[r2SCAN-D4/SMD//B3LYP-D4 with no outer waters] aqueous conversion of [Ce(C4H5NO4)(H2O)6]⁺ (tricapped trigonal prismatic, doublet, ligand bound by 1 amine N and 2 carboxyl O) to [Ce(C4H5NO4)(H2O)5]⁺ (dodecahedral, doublet, ligand bound by 1 amine N and 2 carboxyl O), balanced by liquid water; ligand, in any protonation state: L-aspartate (remark: not checked against measurements; Ce's f orbital was held fixed, which can move it by several kJ/mol): standard free energy change ΔG° at 25 °C = -0.1 kJ/mol
[PBE0-D3(BJ)/SMD//B3LYP-D4 with no outer waters] the aqueous conversion of [Zr(C2H4NO2)(OH)2(H2O)3]⁺ (pentagonal bipyramidal, singlet, ligand bound by 1 amine N and 1 carboxyl O) to [Zr(C2H5NO2)(OH)3(H2O)]⁺ (octahedral, singlet, ligand bound by 2 carboxyl O, protonated at amine N), balanced by liquid water; ligand, in any protonation state: glycinate (remark: not checked against measurements): standard free energy change ΔG° at 25 °C = 2.3 kJ/mol
[r2SCAN-D4/SMD//B3LYP-D4 with no outer waters] aqueous conversion of [Mg(C6H5O2)(H2O)4]⁺ (octahedral, singlet, ligand bound by 1 phenolic O and 1 phenolic OH, protonated at coordinated phenolic O) to [Mg(C6H5O2)(H2O)3]⁺ (trigonal bipyramidal, singlet, ligand bound by 1 phenolic O and 1 phenolic OH, protonated at coordinated phenolic O), balanced by liquid water; ligand, in any protonation state: catecholate (remark: not checked against measurements): standard free energy change ΔG° at 25 °C = 17.6 kJ/mol
[LC-ωPBE-D3(BJ)/SMD//B3LYP-D4 with no outer waters] aqueous conversion of [Ce(C3H6NO2)(H2O)6]²⁺ (distorted dodecahedral, doublet, ligand bound by 2 carboxyl O) to [Ce(C3H6NO2)(H2O)7]²⁺ (capped square antiprismatic, doublet, ligand bound by 2 carboxyl O), balanced by liquid water; ligand, in any protonation state: β-alaninate (remark: not checked against measurements): standard free energy change ΔG° at 25 °C = 6.1 kJ/mol
[ωB97M-V/SMD//B3LYP-D4 with no outer waters] aqueous conversion of [Co(C7H5O2)(H2O)5]⁺ (octahedral, quartet, ligand bound by 1 carboxyl O) to [Co(C7H5O2)(H2O)4]⁺ (octahedral, quartet, ligand bound by 2 carboxyl O), balanced by liquid water; ligand, in any protonation state: benzoate (remark: not checked against measurements): standard free energy change ΔG° at 25 °C = -2.2 kJ/mol
[ωB97M-V/SMD//B3LYP-D4 with 12 explicit outer waters and a learned potential's vibrations] the aqueous conversion of [Ce(C2F3O2)(H2O)8]²⁺ (tricapped trigonal prismatic, doublet, ligand bound by 1 carboxyl O) to [Ce(C2F3O2)(H2O)7]²⁺ (square antiprismatic, doublet, ligand bound by 1 carboxyl O), balanced by liquid water; ligand, in any protonation state: trifluoroacetate (remark: not checked against measurements; unsure by about 10 kJ/mol): standard free energy change ΔG° at 25 °C = 10.0 kJ/mol
[PBE0-D3(BJ)/SMD//B3LYP-D4 with no outer waters] the aqueous conversion of [Ba(C3H2O4)(H2O)8] (tricapped trigonal prismatic, singlet, ligand bound by 1 carboxyl O) to [Ba(C3H2O4)(H2O)7] (dodecahedral, singlet, ligand bound by 1 carboxyl O), balanced by liquid water; ligand, in any protonation state: malonate (remark: not checked against measurements): standard free energy change ΔG° at 25 °C = -17.3 kJ/mol
[PBE0-D3(BJ)/SMD//B3LYP-D4 with no outer waters] aqueous conversion of [Ni(C3H4N2)2(OH)(H2O)3]⁺ (octahedral, triplet, ligand bound by 2 ring N, protonated at ring N ×2) to [Ni(C3H4N2)2(OH)(H2O)]⁺ (square planar, singlet, ligand bound by 2 ring N, protonated at ring N ×2), balanced by liquid water; ligand, in any protonation state: pyrazole (remark: not checked against measurements): standard free energy change ΔG° at 25 °C = 65.6 kJ/mol
[PBE0-D3(BJ)/SMD//B3LYP-D4 with no outer waters] aqueous conversion of [Sn(NH2OH)(OH)(H2O)2]⁺ (distorted seesaw, singlet, ligand bound by 1 O on N, protonated at amine N) to [Sn(NH2OH)(OH)(H2O)2]⁺ (seesaw, singlet, ligand bound by 1 amine N, protonated at O on N), ligand, in any protonation state: hydroxylamine (remark: not checked against measurements): standard free energy change ΔG° at 25 °C = 1.5 kJ/mol
[ωB97M-V/SMD//B3LYP-D4 with no outer waters] aqueous conversion of [Co(C10H13N2O8)(H2O)]⁻ (distorted octahedral, quartet, ligand bound by 2 amine N and 3 carboxyl O, protonated at carboxyl O) to [Co(C10H13N2O8)]⁻ (octahedral, quartet, ligand bound by 2 amine N and 4 carboxyl O, protonated at carboxyl O), balanced by liquid water; ligand, in any protonation state: ethylenediaminetetraacetate (remark: not checked against measurements): standard free energy change ΔG° at 25 °C = -8.4 kJ/mol
[r2SCAN-D4/SMD//B3LYP-D4 with no outer waters] aqueous conversion of [Mg(SO4)(OH)(H2O)4]⁻ (octahedral, singlet, ligand bound by 1 sulfuryl O) to [Mg(SO4)(OH)(H2O)3]⁻ (trigonal bipyramidal, singlet, ligand bound by 1 sulfuryl O), balanced by liquid water; ligand, in any protonation state: sulfate (remark: not checked against measurements): standard free energy change ΔG° at 25 °C = 0.1 kJ/mol
[r2SCAN-D4/SMD//B3LYP-D4 with no outer waters] the aqueous conversion of [La(C6H5O2)(H2O)8]²⁺ (tricapped trigonal prismatic, singlet, ligand bound by 1 phenolic O, protonated at phenolic O) to [La(C6H5O2)(H2O)6]²⁺ (dodecahedral, singlet, ligand bound by 1 phenolic O and 1 phenolic OH, protonated at coordinated phenolic O), balanced by liquid water; ligand, in any protonation state: catecholate (remark: not checked against measurements): standard free energy change ΔG° at 25 °C = -15.4 kJ/mol